With HSE06+D3(BJ)//r²SCAN+rVV10, we obtain for Mn_6 on clean Si(100)-p(2×2) with buckled dimers (lowest total energy among the structures sampled, no cluster-surface reaction) (remark: the same calculation in r2SCAN+rVV10 missed its lab check; an atom lies within the surface; the intact adatom is only metastable; the flat form isn't level) a cluster binding energy per atom vs. separated adatoms on the surface (positive = bound) of 0.53 eV.
Calculations on a 2-atom Re cluster on the β-Si<sub>3</sub>N<sub>4</sub>(10-10) surface terminated by 4.5 NH<sub>2</sub> and 4.5 NH per nm² (lowest total energy among the structures sampled, no cluster-surface reaction) with HSE06+D3(BJ)//r²SCAN+rVV10 (remark: the same calculation in r2SCAN+rVV10 missed its lab check; may include a change of the surface itself; the flat form isn't level) yield a cluster binding energy per atom vs. separated adatoms on the surface (positive = bound) of 1.68 eV, an E_(N−1) + E<sub>1</sub> − E<sub>N</sub> (adsorbed clusters and isolated adatom) of 3.36 eV and an E<sub>b</sub>/n relative to isolated gas-phase atoms (positive = bound) of 2.43 eV.
Calculations on W_4/SiO<sub>2</sub>(101) (α-cristobalite, 2.4 OSiMe3 nm⁻², 2.4 OH nm⁻²) (lowest total energy among the structures sampled, no cluster-surface reaction) with r²SCAN+rVV10 (remark: this method missed its lab check; may include a change of the surface itself; an atom lies within the surface; rests on an intact structure that is metastable against reacting with the surface) yield a cluster binding energy per atom vs. separated adatoms on the surface (positive = bound) of 3.37 eV, an E_(N−1) + E<sub>1</sub> − E<sub>N</sub> (adsorbed clusters and isolated adatom) of 5.04 eV, a formation energy per metal atom (reference: bulk metal) of 4.45 eV, an E<sub>b</sub>/n relative to isolated gas-phase atoms (positive = bound) of 3.90 eV and an energy to split into supported clusters of 2 and 2 atoms of 5.32 eV.
Calculations on a 3-atom Cu cluster on TiN(111), with a full layer of F in the places of the next N (lowest form found, unreacted with the surface) with r²SCAN+rVV10 (remark: this method missed its lab check; the intact adatom is only metastable; an idealized termination) yield a cluster binding energy per atom vs. separated adatoms on the surface (positive = bound) of 1.46 eV and an E_(N−1) + E<sub>1</sub> − E<sub>N</sub> (adsorbed clusters and isolated adatom) of 2.03 eV.
Calculations on Mn_5 on single-layer MoTe<sub>2</sub> (lowest total energy among the structures sampled, no cluster-surface reaction) with r²SCAN+rVV10 (remark: this method missed its lab check; an atom lies within the surface; includes the cost of raising sunken adatoms to the surface; rests on an intact structure that is metastable against reacting with the surface) yield a cluster binding energy per atom vs. separated adatoms on the surface (positive = bound) of -0.76 eV and an E_(N−1) + E<sub>1</sub> − E<sub>N</sub> (adsorbed clusters and isolated adatom) of -0.47 eV.
With rev-vdW-DF2, we obtain for a supported Sn_6 cluster on SiC(0001) (4H polytype, one terminal H on every top Si site) (lowest total energy among the structures sampled, no cluster-surface reaction) (remark: the same calculation in r2SCAN+rVV10 missed its lab check) a cluster binding energy per atom vs. separated adatoms on the surface (positive = bound) of 2.24 eV, an E_(N−1) + E<sub>1</sub> − E<sub>N</sub> (adsorbed clusters and isolated adatom) of 3.04 eV, an energy to split into supported clusters of 4 and 2 atoms of 3.71 eV and an energy to split into supported clusters of 3 and 3 atoms of 4.41 eV.
Calculations on Mg3/Ru(0001) (lowest total energy among the structures sampled, no cluster-surface reaction) with RPBE (remark: the same calculation in r2SCAN+rVV10 missed its lab check; a much lower form may have been missed; the program warned about an electronic state; the heaped form may be barely stable, or a saddle) yield a cluster binding energy per atom vs. separated adatoms on the surface (positive = bound) of -0.05 eV, an E_(N−1) + E<sub>1</sub> − E<sub>N</sub> (adsorbed clusters and isolated adatom) of -0.09 eV, a formation energy per metal atom (reference: bulk metal) of -0.59 eV and an E<sub>b</sub>/n relative to isolated gas-phase atoms (positive = bound) of 1.92 eV.
With rev-vdW-DF2, we obtain for a supported Pd3 cluster on the bare (10-10) facet of ZnO in the wurtzite (B4) structure (lowest total energy among the structures sampled, no cluster-surface reaction) (remark: the same calculation in r2SCAN+rVV10 missed its lab check) a cluster binding energy per atom vs. separated adatoms on the surface (positive = bound) of 0.57 eV, an E_(N−1) + E<sub>1</sub> − E<sub>N</sub> (adsorbed clusters and isolated adatom) of 1.22 eV, a formation energy per metal atom (reference: bulk metal) of 1.49 eV and an E<sub>b</sub>/n relative to isolated gas-phase atoms (positive = bound) of 2.53 eV.
With r²SCAN+rVV10, we obtain for a 3-atom Mn cluster on Rh(111) (lowest form found, unreacted with the surface) (remark: this method missed its lab check; the slab's magnetism may be an artefact) a cluster binding energy per atom vs. separated adatoms on the surface (positive = bound) of 0.10 eV, an E_(N−1) + E<sub>1</sub> − E<sub>N</sub> (adsorbed clusters and isolated adatom) of 0.29 eV and an E<sub>b</sub>/n relative to isolated gas-phase atoms (positive = bound) of 3.82 eV.
Calculations on a 6-atom Sn cluster on bare TaC(100) (lowest form found, unreacted with the surface) with r²SCAN+rVV10 (remark: this method missed its lab check; a larger cell may hold a lower, longer shape) yield a cluster binding energy per atom vs. separated adatoms on the surface (positive = bound) of -0.01 eV, an E_(N−1) + E<sub>1</sub> − E<sub>N</sub> (adsorbed clusters and isolated adatom) of -0.03 eV, an E<sub>b</sub>/n relative to isolated gas-phase atoms (positive = bound) of 3.68 eV, an energy to split into supported clusters of 4 and 2 atoms of -0.12 eV and an energy to split into supported clusters of 3 and 3 atoms of -0.18 eV.
With DFT (PBEsol), we obtain for Mg2/Al(111) (lowest total energy among the structures sampled, no cluster-surface reaction) (remark: the same calculation in r2SCAN+rVV10 missed its lab check) a cluster binding energy per atom vs. separated adatoms on the surface (positive = bound) of 0.14 eV, an E_(N−1) + E<sub>1</sub> − E<sub>N</sub> (adsorbed clusters and isolated adatom) of 0.28 eV, a formation energy per metal atom (reference: bulk metal) of 0.38 eV and an E<sub>b</sub>/n relative to isolated gas-phase atoms (positive = bound) of 1.34 eV.
Calculations on a 5-atom Sb cluster on bare GaAs(110) (lowest form found, unreacted with the surface) with r²SCAN+rVV10 (remark: this method missed its lab check) yield a cluster binding energy per atom vs. separated adatoms on the surface (positive = bound) of 0.84 eV, an E_(N−1) + E<sub>1</sub> − E<sub>N</sub> (adsorbed clusters and isolated adatom) of 0.60 eV, an E<sub>b</sub>/n relative to isolated gas-phase atoms (positive = bound) of 2.75 eV and an energy to split into supported clusters of 3 and 2 atoms of 1.48 eV.
Calculations on In_4/1T-HfS<sub>2</sub> (monolayer) (lowest total energy among the structures sampled, no cluster-surface reaction) with r²SCAN+rVV10 (remark: this method missed its lab check; a larger cell may hold a lower, longer shape) yield a cluster binding energy per atom vs. separated adatoms on the surface (positive = bound) of -0.16 eV, an E_(N−1) + E<sub>1</sub> − E<sub>N</sub> (adsorbed clusters and isolated adatom) of -0.27 eV, an E<sub>b</sub>/n relative to isolated gas-phase atoms (positive = bound) of 2.10 eV and an energy to split into supported clusters of 2 and 2 atoms of -0.29 eV.
Calculations on a 6-atom Nb cluster on Ti(0001) (lowest form found, unreacted with the surface) with DFT (PBEsol) (remark: the same calculation in r2SCAN+rVV10 missed its lab check; the program warned about an electronic state; the slab's magnetism may be an artefact) yield a cluster binding energy per atom vs. separated adatoms on the surface (positive = bound) of 0.95 eV, an E_(N−1) + E<sub>1</sub> − E<sub>N</sub> (adsorbed clusters and isolated adatom) of 1.14 eV, a formation energy per metal atom (reference: bulk metal) of 0.64 eV, an E<sub>b</sub>/n relative to isolated gas-phase atoms (positive = bound) of 7.06 eV, an energy to split into supported clusters of 4 and 2 atoms of 1.15 eV and an energy to split into supported clusters of 3 and 3 atoms of 0.79 eV.
Calculations on the clean m-HfO<sub>2</sub>(-111) surface with an adsorbed Re_4 cluster (lowest total energy among the structures sampled, no cluster-surface reaction) with HSE06+D3(BJ)//r²SCAN+rVV10 (remark: the same calculation in r2SCAN+rVV10 missed its lab check; rests on an intact structure that is metastable against reacting with the surface) yield a cluster binding energy per atom vs. separated adatoms on the surface (positive = bound) of 2.61 eV, an E<sub>b</sub>/n relative to isolated gas-phase atoms (positive = bound) of 4.35 eV and an energy to split into supported clusters of 2 and 2 atoms of 4.61 eV.
With DFT (PBEsol), we obtain for a cluster of 5 Nb atoms on the bare (0001) surface of α-Al<sub>2</sub>O<sub>3</sub> (lowest total energy among the structures sampled, no cluster-surface reaction) (remark: the same calculation in r2SCAN+rVV10 missed its lab check; the flat form isn't level) a cluster binding energy per atom vs. separated adatoms on the surface (positive = bound) of 2.17 eV, an E_(N−1) + E<sub>1</sub> − E<sub>N</sub> (adsorbed clusters and isolated adatom) of 3.01 eV, a formation energy per metal atom (reference: bulk metal) of 2.04 eV and an energy to split into supported clusters of 3 and 2 atoms of 3.65 eV.
Calculations on a 6-atom Ru cluster on bare monoclinic WO3(001) (lowest form found, unreacted with the surface) with DFT (PBEsol) (remark: the same calculation in r2SCAN+rVV10 missed its lab check) yield a cluster binding energy per atom vs. separated adatoms on the surface (positive = bound) of 1.32 eV, a formation energy per metal atom (reference: bulk metal) of 2.06 eV, an E<sub>b</sub>/n relative to isolated gas-phase atoms (positive = bound) of 5.71 eV, an energy to split into supported clusters of 4 and 2 atoms of 2.43 eV and an energy to split into supported clusters of 3 and 3 atoms of 4.77 eV.
Calculations on Fe_4/1T-PtSe<sub>2</sub> (monolayer) (lowest total energy among the structures sampled, no cluster-surface reaction) with r²SCAN+rVV10 (remark: this method missed its lab check; rests on an intact structure that is metastable against reacting with the surface) yield a cluster binding energy per atom vs. separated adatoms on the surface (positive = bound) of 0.69 eV, an E_(N−1) + E<sub>1</sub> − E<sub>N</sub> (adsorbed clusters and isolated adatom) of 1.27 eV, a formation energy per metal atom (reference: bulk metal) of 2.01 eV and an E<sub>b</sub>/n relative to isolated gas-phase atoms (positive = bound) of 2.87 eV.
With DFT (PBEsol), we obtain for a 5-atom rhenium cluster on the bare (001) face of β-Mo<sub>2</sub>N (lowest total energy among the structures sampled, no cluster-surface reaction) (remark: the same calculation in r2SCAN+rVV10 missed its lab check; rests on an intact structure that is metastable against reacting with the surface) a cluster binding energy per atom vs. separated adatoms on the surface (positive = bound) of 1.15 eV, an E_(N−1) + E<sub>1</sub> − E<sub>N</sub> (adsorbed clusters and isolated adatom) of 2.23 eV, a formation energy per metal atom (reference: bulk metal) of 1.61 eV, an E<sub>b</sub>/n relative to isolated gas-phase atoms (positive = bound) of 7.18 eV and an energy to split into supported clusters of 3 and 2 atoms of 3.24 eV.
Calculations on a cluster of 2 Ir atoms on the 2×1-reconstructed Ge(100) surface with one H adsorbed on each dimer atom (lowest-energy structure found, surface reactions included) with HSE06+D3(BJ)//r²SCAN+rVV10 (remark: the same calculation in r2SCAN+rVV10 missed its lab check; it reacts with the surface, and a lower structure may well be missing) yield a cluster binding energy per atom vs. separated adatoms on the surface (positive = bound) of 0.78 eV.
Calculations on a 4-atom Au cluster on bare CoSi<sub>2</sub>(111), ending in a Si-Co-Si trilayer (lowest total energy among the structures sampled, no cluster-surface reaction) with RPBE (remark: the same calculation in r2SCAN+rVV10 missed its lab check) yield a cluster binding energy per atom vs. separated adatoms on the surface (positive = bound) of -0.28 eV, an E_(N−1) + E<sub>1</sub> − E<sub>N</sub> (adsorbed clusters and isolated adatom) of -0.20 eV, a formation energy per metal atom (reference: bulk metal) of -0.18 eV, an E<sub>b</sub>/n relative to isolated gas-phase atoms (positive = bound) of 2.64 eV and an energy to split into supported clusters of 2 and 2 atoms of -0.09 eV.
With DFT (PBEsol), we obtain for Zn4/Ta(110) (lowest total energy among the structures sampled, no cluster-surface reaction) (remark: the same calculation in r2SCAN+rVV10 missed its lab check) a cluster binding energy per atom vs. separated adatoms on the surface (positive = bound) of 0.10 eV, an E_(N−1) + E<sub>1</sub> − E<sub>N</sub> (adsorbed clusters and isolated adatom) of 0.15 eV, a formation energy per metal atom (reference: bulk metal) of -0.31 eV, an E<sub>b</sub>/n relative to isolated gas-phase atoms (positive = bound) of 1.90 eV and an energy to split into supported clusters of 2 and 2 atoms of 0.20 eV.
With r²SCAN+rVV10, we obtain for a 5-atom Ir cluster on bare monoclinic ZrO2(-111) (lowest form found, unreacted with the surface) (remark: this method missed its lab check; rests on an intact structure that is metastable against reacting with the surface) a cluster binding energy per atom vs. separated adatoms on the surface (positive = bound) of 1.98 eV, an E_(N−1) + E<sub>1</sub> − E<sub>N</sub> (adsorbed clusters and isolated adatom) of 2.62 eV and an energy to split into supported clusters of 3 and 2 atoms of 2.88 eV.
Calculations on Mn_3 on single-layer WS<sub>2</sub> (lowest total energy among the structures sampled, no cluster-surface reaction) with DFT (PBEsol) (remark: the same calculation in r2SCAN+rVV10 missed its lab check; its magnetic state differs between methods) yield a cluster binding energy per atom vs. separated adatoms on the surface (positive = bound) of 0.79 eV.
Calculations on Zn_4/θ-TaN(0001):NH (1 ML, on the next N sites) (lowest total energy among the structures sampled, no cluster-surface reaction) with RPBE (remark: the same calculation in r2SCAN+rVV10 missed its lab check; a larger cell may hold a lower, longer shape; a cluster changed between flat and heaped in this method; an idealized termination) yield a cluster binding energy per atom vs. separated adatoms on the surface (positive = bound) of 0.11 eV, a formation energy per metal atom (reference: bulk metal) of 0.62 eV and an E<sub>b</sub>/n relative to isolated gas-phase atoms (positive = bound) of 0.12 eV.
With RPBE, we obtain for the RuAl(110)-supported Sb_2 cluster (bare support) (lowest total energy among the structures sampled, no cluster-surface reaction) (remark: the same calculation in r2SCAN+rVV10 missed its lab check) a cluster binding energy per atom vs. separated adatoms on the surface (positive = bound) of 0.02 eV, an E_(N−1) + E<sub>1</sub> − E<sub>N</sub> (adsorbed clusters and isolated adatom) of 0.04 eV and an E<sub>b</sub>/n relative to isolated gas-phase atoms (positive = bound) of 3.61 eV.
Calculations on Zn5/Ir(111) (lowest total energy among the structures sampled, no cluster-surface reaction) with DFT (PBEsol) (remark: the same calculation in r2SCAN+rVV10 missed its lab check) yield a cluster binding energy per atom vs. separated adatoms on the surface (positive = bound) of 0.15 eV, a formation energy per metal atom (reference: bulk metal) of -0.50 eV, an E<sub>b</sub>/n relative to isolated gas-phase atoms (positive = bound) of 2.09 eV and an energy to split into supported clusters of 3 and 2 atoms of 0.39 eV.
With r²SCAN+rVV10, we obtain for Ta_2 on Mo(110)-(2×1)-O (0.5 ML, threefold hollow sites) (lowest-energy structure found, surface reactions included) (remark: this method missed its lab check; it reacts with the surface, and a lower structure may well be missing) a cluster binding energy per atom vs. separated adatoms on the surface (positive = bound) of 1.24 eV, a formation energy per metal atom (reference: bulk metal) of 0.17 eV and an E<sub>b</sub>/n relative to isolated gas-phase atoms (positive = bound) of 8.13 eV.
With r²SCAN+rVV10, we obtain for a 2-atom Mn cluster on monolayer MoSe2 (lowest form found, unreacted with the surface) (remark: this method missed its lab check; rests on an intact structure that is metastable against reacting with the surface) a cluster binding energy per atom vs. separated adatoms on the surface (positive = bound) of 0.31 eV, an E_(N−1) + E<sub>1</sub> − E<sub>N</sub> (adsorbed clusters and isolated adatom) of 0.61 eV and an E<sub>b</sub>/n relative to isolated gas-phase atoms (positive = bound) of 1.19 eV.
Calculations on adsorbed Fe cluster of size n = 4 on an isolated MoS<sub>2</sub> monolayer with a 1/16 fraction of S vacancies in its top S plane (lowest total energy among the structures sampled, no cluster-surface reaction) with DFT (PBEsol) (remark: the same calculation in r2SCAN+rVV10 missed its lab check; each separated part has a vacancy of its own; rests on an intact structure that is metastable against reacting with the surface) yield a cluster binding energy per atom vs. separated adatoms on the surface (positive = bound) of -0.06 eV, an E_(N−1) + E<sub>1</sub> − E<sub>N</sub> (adsorbed clusters and isolated adatom) of -0.26 eV and an energy to split into supported clusters of 2 and 2 atoms of 0.51 eV.
Calculations on a 3-atom Ti cluster on bare NiSi(010), in the setting Pnma, whose b is the shortest axis (lowest-energy structure found, surface reactions included) with RPBE (remark: the same calculation in r2SCAN+rVV10 missed its lab check; may include a change of the surface itself; it reacts with the surface, and a lower structure may well be missing; the thin slab distorts; the surface is metastable, as it has a lower form) yield a cluster binding energy per atom vs. separated adatoms on the surface (positive = bound) of 0.21 eV.
Calculations on the InP(110)-supported Mg_6 cluster (bare support) (lowest total energy among the structures sampled, no cluster-surface reaction) with HSE06+D3(BJ)//r²SCAN+rVV10 (remark: the same calculation in r2SCAN+rVV10 missed its lab check; the intact adatom is only metastable; a larger cell may hold a lower, longer shape; the flat form isn't level) yield a cluster binding energy per atom vs. separated adatoms on the surface (positive = bound) of 0.04 eV.